Zr3ScN (Cmcm) by DFT (PBEsol) (remark: doubtful: it includes the strain energy of another functional's geometry) → ΔH<sub>f</sub> -0.81 eV/atom
trigonal PbSb<sub>4</sub>Te<sub>7</sub> (P-3m1) by HSE06@PBE (remark: doubtful: the step to a band edge, which was taken from another method's bands, may not hold here) → calculated direct band gap 0.162 eV
monoclinic Cu<sub>5</sub>S<sub>4</sub>Te (Cm) by r2SCAN+D4 → electronic DOS in a window of about ±0.2 eV centered on the Fermi energy 0.731 states/eV per atom
Lu2InGaO6 (P-3m1) by WC → CBM effective mass 0.22 mₑ